Compound	Symmetry	Method	Result
Ba<sub>2</sub>Au<sub>2</sub>Sn intermetallic	No. 71	DFT-r2SCAN	B<sub>0</sub> 45 GPa
Sr2CuIn3	Fmmm	DFT-r2SCAN	bare intraband plasma frequency ħω_p 3.92 eV; unscreened plasma energy (minimum over polarisation directions) 3.50 eV; ħω of the lowest plasmon 10.82 eV; LSPR quality factor −ε′/ε″ (λ = 633 nm) 0.48; fraction of incident sunlight absorbed by an opaque specimen 39 %; visible transmittance T<sub>vis</sub> at a film thickness of 10 nm 41 %